Simulation summary

Crystal, Symmetry, Functional, DD-r2SCANH minimum direct gap minus fundamental gap [eV]
cubic double perovskite NbAlSr₂O₆, -, DD-r²SCANH with spin-orbit coupling, 0.00
MoSn₃Te₃O₂F₁₆, "C2, #5", DD-r²SCANH with spin-orbit coupling, 0.02
K2NiF4-type TiSr₂O₄, -, DD-r²SCANH with spin-orbit coupling, 0.15
BeBaTe₂, "I4/mcm, #140", DD-r²SCANH with spin-orbit coupling, 0.09
CdCu₂GeSe₂S₂, "C2, #5", DD-r²SCANH with spin-orbit coupling, 0.00
Ta3O7I, Cmcm, DD-r²SCANH with spin-orbit coupling, 0.17
high-temperature BaGeO₃, -, DD-r²SCANH with spin-orbit coupling, 0.05
BiYO₃, "R3c, #161", DD-r²SCANH with spin-orbit coupling, 0.14
ordered Mg₀.₄Cd₀.₂Zn₀.₄S, "I4̄m2, #119", DD-r²SCANH with spin-orbit coupling, 0.00
ordered BaZr₀.₅Ti₀.₅S₃, "P2₁/c, #14", DD-r²SCANH with spin-orbit coupling, 0.00
BeZnTe₂, "I4̄2d, #122", DD-r²SCANH with spin-orbit coupling, 0.08
Pb2CdS3, P21/m, DD-r²SCANH with spin-orbit coupling, 0.26
Al₈Sc₂Mg₃Te₈S₁₀, "R3̄m, #166", DD-r²SCANH with spin-orbit coupling, 0.46
SnTa2O6, C2/c, DD-r²SCANH with spin-orbit coupling, 0.02
MoAlZnO₄, "P4̄m2, #115", DD-r²SCANH with spin-orbit coupling, 0.09
Al₄BeMgCuLi₃Se₂S₈, "P1, #1", DD-r²SCANH with spin-orbit coupling, 0.00
BaHfB₂O₆, "R3̄c, #167", DD-r²SCANH with spin-orbit coupling, 0.00
AlSrLiN₂, "P2₁/c, #14", DD-r²SCANH with spin-orbit coupling, 0.07
Cr₂Rb₂O₇, "C2/c, #15", DD-r²SCANH with spin-orbit coupling, 0.00
Al2W3N6, P63/mcm, DD-r²SCANH with spin-orbit coupling, 0.63
Al₄MgCaSr₄N₈, "C2, #5", DD-r²SCANH with spin-orbit coupling, 0.00
ZnO, F-43m, DD-r²SCANH with spin-orbit coupling, 0.00
Zr₂LiN₃, "C2/m, #12", DD-r²SCANH with spin-orbit coupling, 0.25
Ti₂Au₂AgLiO₆, "Cmcm, #63", DD-r²SCANH with spin-orbit coupling, 0.12